crystal  case  method  remark  result
Zr2Al2O7 glass  reaction Zr-O + NH3 → Zr-NH2 + H-O of one molecule with one Zr-O bond, one typical site: 2.17 Å bond, attacked Zr with 7 O neighbors, leaving O with 1 Al and 2 Zr neighbors, angles to the bond 97° and 107°  r²SCAN+rVV10  a learned potential made the glass; other bonds change too; the attacked bond doesn't fully break  zero-point vibrational energy correction to the reaction energy (isolated molecule and bare glass as reactants) 0.13 eV
Hf2Si2O5N2 glass  reaction Si-N + HCl → Si-Cl + H-N of one molecule with one Si-N bond, one typical 1.7 Å Si–N bond, bonded neighbours: 2 O and 2 N for the target Si, 3 Si for the outgoing N, whose back-bonds lie at 122° and 123° to the bond  r²SCAN+rVV10  a learned potential made the glass; other bonds change too; the molecule splits at another bond first  zero-point vibrational energy correction to the reaction energy (isolated molecule and bare glass as reactants) 0.15 eV
Ge(111), with one H on each top Ge atom  etch step (*Ge)3GeH + Cl2(g) → (*Ge)2GeHCl + *GeCl (Cl2 breaking the Ge-Ge back bond), 1.25 nm² cell  r²SCAN+rVV10  a ligand bridges two atoms, which the equation doesn't show; other bonds change too  zero-point vibrational energy (ZPVE) contribution to the reaction energy from isolated reactants to product 0.02 eV
otherwise hydrogen-terminated Ge(001) 2x1 surface  reaction SiH2Cl2(g) → SiH2Cl* + Cl* (dissociative adsorption; SiH2Cl goes to the Ge atom and Cl to the B atom) at the two atoms of one dimer (bare Ge and bare B), surface cell area 2.56 nm²  r²SCAN+rVV10  its electronic state is in doubt  zero-point correction to ΔE_rxn, from the separated reactants to the product 0.00 eV
Ta2O5 glass  reaction Ta-O + HBr → Ta-Br + H-O of one molecule with one Ta-O bond, for one representative 1.93 Å Ta–O bond, attacked Ta coordinated by 5 O, leaving O by 2 Ta, Ta–O–Ta angle 135°  r²SCAN+rVV10  a learned potential made the glass; other bonds change too; the molecule falls apart with next to no barrier; the attacked bond doesn't fully break; includes a lasting rearrangement of the glass  zero-point vibrational energy correction to the reaction energy (isolated molecule and bare glass as reactants) 0.16 eV
3C-SiC(001)-2×1, otherwise covered with H  reaction C2H4(g) → C2H4* (addition to dangling bonds; one C atom bonds to each site) at the two atoms of one dimer (bare Si and bare Si), surface cell area 1.52 nm²  r²SCAN+rVV10  -  zero-point correction to ΔE_rxn, from the separated reactants to the product 0.11 eV
bare Cu2O(111) slab  etch step HF(g) → F (on 1 Cu) + H (on 1 O), with the surface's Cu-Cu, Cu-Cu and Cu-Cu formed, and Cu-Cu, Cu-Cu, Cu-Cu, Cu-Cu, Cu-Cu and Cu-Cu parted (HF splitting its H-F bond, starting over Cu and O), 1.24 nm² supercell  r²SCAN+rVV10  the starting surface has a lower form; the surface is metastable, as it has a lower form  zero-point vibrational energy (ZPVE) contribution to the reaction energy from isolated reactants to product 0.10 eV
CaMgSi2O6 glass  reaction Ca-O + HF → Ca-F + H-O of one molecule with one Ca-O bond, at one 2.45 Å bond picked for a low product, with the attacked Ca bonded to 5 O, and the leaving O to 1 Si, 1 Mg and 1 Ca at angles of 98° and 137° to the bond  r²SCAN+rVV10  a learned potential made the glass; other bonds change too; the molecule falls apart with no barrier  zero-point vibrational energy correction to the reaction energy (isolated molecule and bare glass as reactants) 0.12 eV
fluorinated β-Ga2O3 (010) surface with an F coverage of 11.6 nm⁻²  ligand transfer F* + BCl3 → Cl* + BFCl2, which hands Cl to a top Ga atom (originally bonded to 3 F and 2 O), surface unit cell of 1.37 nm²  r²SCAN+rVV10  the ligand ends on another atom; the surface is metastable, as it has a lower form  change in zero-point energy from the separated reactants to the separated products 0.02 eV
HfF4(100)  ligand transfer F* + SiCl4 → Cl* + SiFCl3, which hands Cl to a top Hf atom (originally bonded to 6 F; already with 2 Cl in place of as many F), 1.52 nm² cell  r²SCAN+rVV10  other bonds change too  change in zero-point energy from the separated reactants to the separated products 0.01 eV
ZrSiO4 glass  reaction Si-O + H2 → Si-H + H-O of one molecule with one Si-O bond, for cleavage of an individual 1.61 Å Si–O bond chosen for a low-lying transition state, target Si bearing 4 O, departing O shared by 1 Si and 1 Zr, bridging angle 126°  r²SCAN+rVV10  a learned potential made the glass; the attacked bond doesn't fully break  zero-point vibrational energy correction to the reaction energy (isolated molecule and bare glass as reactants) 0.25 eV
α-cristobalite SiO2(101) with a single-silanol surface concentration of 4.9 × 10¹⁴ cm⁻²  reaction In-O-H* + InMe3 → In-O-InMe2* + CH4 (next cycle's ligand exchange; following O-H* + InMe3 → O-InMe2* + CH4 and then O-InMe2* + H2O → O-InMe(OH)* + CH4 and then O-InMe(OH)* + H2O → O-In(OH)2* + CH4; the grafted In is bonded to one O and one OH of the surface), 1.63 nm² surface cell  r²SCAN+rVV10  other bonds change too; the reference surface relaxed to a lower form; the starting fragment isn't quite the equation's  zero-point vibrational energy (ZPVE) correction to the energy of reaction, from separated reactants to separated products 0.01 eV
HfAl2O5 glass  reaction Hf-O + HCl → Hf-Cl + H-O of one molecule with one Hf-O bond, at one 3.89 Å bond picked for a low transition state and for a low product, with the attacked Hf bonded to 6 O, and the leaving O to 1 Al and 2 Hf at angles of 64°, 67° and 134° to the bond  r²SCAN+rVV10  a learned potential made the glass; other bonds change too; the molecule falls apart with no barrier; the attacked bond doesn't fully break; counted from a lower form of the glass  zero-point vibrational energy correction to the reaction energy (isolated molecule and bare glass as reactants) 0.16 eV
Si0.5Ge0.5(100)-(2×1), with one F on each dimer atom  etch step (*GeF)(*Si)2SiF + F(g) → (*Si)2SiF2 + *GeF• (F• breaking the Si-Ge dimer bond, from the Si side), at a site where one Si atom starts bonded to F at 1.59, Si at 2.35, Si at 2.36, Ge at 2.47 Å, 1.22 nm² cell  r²SCAN+rVV10  one random arrangement of the alloy  change in zero-point energy from the separated reactants to the product 0.06 eV
slab of GaN(10-10) with one NH2 adsorbed at each top-layer Ga site and one H at each top-layer N site  etch step *Ga + *NH2 + HI(g) → *Ga-I + NH3(g) (HI turning NH2 into NH3), 0.99 nm² supercell  r²SCAN+rVV10  -  change in zero-point energy from isolated reactants to isolated products 0.09 eV